We ran RPBE on r²SCAN geometries on vacancy-assisted vanadium migration in cubic RuSi (ruthenium monosilicide) (Pm3̄m) (substitutional on the Ru site, paired with V_Ru) (remark: not checked against measurements; an upper bound; activation energies built on it missed their lab check) and found that its 3D migration barrier is 3.00 eV and its highest transition-state energy among the impurity hops, referenced to the ground-state impurity–vacancy complex is 2.27 eV.
When the etch step (*Si)SiH2F + H(g) → *Si• + SiH3F(g) (H• breaking the last Si-Si back bond) on H-terminated Si(111) (one H per surface Si atom) (lateral cell size: 1.15 nm²) is calculated with rev-vdW-DF2//r²SCAN+rVV10 (remark: r2SCAN+rVV10 missed its lab check on barriers; no saddle was found; semilocal DFT tends to lower or remove radicals' barriers), the overall energy barrier (largest increase from any state to a subsequent one, including desorption) is 0.23 eV.
When a Ga atom (neighbours O at 1.87, 1.88, 1.94 and 2.08 Å; H at 1.71 Å; nearest metal Zn at 2.90 Å; 1.71 Å from the defect) at an O vacancy holding one H (charge -1; as H on metal; the missing O was bonded to 1 In and 2 Ga; nearest metals In at 1.8 Å, Ga at 1.8 Å, Ga at 2.4 Å, Zn at 2.8 Å and In at 2.9 Å) in amorphous In-Ga-Zn-O (In:Ga:Zn = 2:3:1) is calculated with r²SCAN ΔSCF (remark: not checked against measurements; a learned potential made the glass; metals trap two of the electrons, and in HSE06 such forms are almost never as stable as charge +1; without the cell's charged background, about 0.2 eV higher per unit of positive charge), the Ga 2p chemical shift in binding energy, referenced to the average of all Ga sites in the defect-free film is -0.37 eV.
When the reaction O-WCl4* + H2 → O-WHCl3* + HCl (co-reactant's ligand exchange; following O-H* + WCl5 → O-WCl4* + HCl; the grafted W is bonded to one O and one OH of the surface) on hydroxylated (101) surface of α-cristobalite SiO₂, 4.9 OH nm⁻², all single silanols (1.63 nm² simulation cell) is calculated with r²SCAN+rVV10 (remark: not checked against measurements), the pre-reaction adsorption energy, negative when bound is -0.09 eV, the energy change on going from the separated reactants to the separated products is 1.09 eV, the reaction energy at the most stable site found, from separated reactants to separated products is 1.01 eV, the reaction energy excluding product desorption (separated reactants to adsorbed products) is 0.78 eV and the desorption energy of the gaseous product is 0.32 eV.
We ran r²SCAN+rVV10 in VASP on PH3 adsorbed on bare monoclinic WO3(001) (coverage 0.92 per nm², intact) (remark: not checked against measurements) and found that its adsorbate binding energy E_b (more negative = stronger binding) is -0.91 eV.
When Si₂H₆(ads) → SiH₃SiH₂(ads) + H(ads) on Mo₃Si(110) (Si termination, O precoverage 17.0 nm⁻²) (periodic surface cell of 1.35 square nanometres) is calculated with harmonic transition-state theory on optB88-vdW//rev-vdW-DF2 (remark: the same calculation in rev-vdW-DF2 missed its lab check on clean surfaces' barriers; the surface itself rearranges; the layer rearranges into a lower form than its reference; it may split as it lands; the layer has a lower arrangement that the search missed; the barrier may be too high, as the path starts above the reactants' lowest state; counts from the reactant's rearranged layer; the top may be too high, as its layer is in a higher form than the reactant's; the search may have missed a lower arrangement of the layer; may include a further rebuilding of the surface), the log10(k_1/s⁻¹), forward step, T = 200 °C is -34.6, the log10(k_1/s⁻¹), forward step, T = 300 °C is -26.4 and the log10(k_1/s⁻¹), forward step, T = 400 °C is -20.6.
We ran r²SCAN on r²SCAN+rVV10 geometries on an O atom (in C11H10Co2O5; bonded to C, and to 2 W of the surface) of the adsorbed product of the step CCTBA → CO* + C11H10Co2O5* (CCTBA dissociates at its Co-C bond) on bare W(110) (coverage 0.88 per nm²) (remark: the product may have lower forms) and found that its Q_Bader of O (ground state) is -1.16 e, its Q_Bader of O (final state, incl. core-hole charge) is -0.76 e and its number of electrons gained by the adsorbate on core-hole formation from Bader analysis, which overestimates the charge transfer is 0.83.
When the reaction CH₃OH* + I* → CH₃O* + HI* on the Mo(111) surface is calculated with optB88-vdW//rev-vdW-DF2 (remark: the same calculation in rev-vdW-DF2 missed its lab check; the top lies below the separated reactants or products), the activation energy relative to the separately adsorbed reactants is 1.30 eV.